| formula | space group | case | functional | result |
|---|---|---|---|---|
| ordered In<sub>0.5</sub>Ga<sub>0.5</sub>N | No. 156 | -3% uniaxial strain along [1-100] | DFT-PBE | lowest ω<sub>opt</sub>(Γ) (< 0 if imaginary) 101.7 cm^-1 |
| SnTiPb<sub>2</sub>O<sub>6</sub> | No. 38 | - | DFT-PBE | lowest ω<sub>opt</sub>(Γ) (< 0 if imaginary) 27.43 cm^-1; mean high-frequency relative permittivity 6.256 |
| PdNiCo<sub>10</sub> | No. 156 | - | PET-OMat-S (machine-learned potential) | lowest ω<sub>opt</sub>(Γ) (< 0 if imaginary) 38.10 cm^-1 |
| ordered Sn<sub>0.2</sub>Si<sub>0.8</sub>C | No. 160 | at 12 GPa | DFT-PBE | lowest ω<sub>opt</sub>(Γ) (< 0 if imaginary) 97.11 cm^-1 |
| Ge7Si | Amm2 | - | DFT (r2SCAN) | lowest ω<sub>opt</sub>(Γ) (< 0 if imaginary) 64.39 cm^-1 |
| Hf<sub>2</sub>PbBaO<sub>6</sub> | No. 123 | - | DFT-PBEsol | lowest ω<sub>opt</sub>(Γ) (< 0 if imaginary) -95.39 cm^-1 |
| SnSc<sub>2</sub>NiO<sub>6</sub> | No. 187 | - | CHGNet 0.3.0 (machine-learned potential) | lowest ω<sub>opt</sub>(Γ) (< 0 if imaginary) 66.37 cm^-1 |
| Sn<sub>2</sub>CuAu | No. 164 | - | DFT-PBE | lowest ω<sub>opt</sub>(Γ) (< 0 if imaginary) 85.60 cm^-1 |
| wurtzite AlAs | - | on the lattice of GaAs | DFT-PBE | lowest ω<sub>opt</sub>(Γ) (< 0 if imaginary) 71.66 cm^-1 |
| SnRbF<sub>3</sub> | No. 221 | on the lattice of CsSnF3 | DFT-PBEsol | lowest ω<sub>opt</sub>(Γ) (< 0 if imaginary) -180.5 cm^-1 |
| HgPbSSe | No. 156 | - | PET-MAD-S 1.6 (machine-learned potential) | lowest ω<sub>opt</sub>(Γ) (< 0 if imaginary) 14.83 cm^-1 |
| PdLi<sub>2</sub>Se<sub>2</sub> | No. 71 | - | DFT (r2SCAN) | lowest ω<sub>opt</sub>(Γ) (< 0 if imaginary) 31.22 cm^-1 |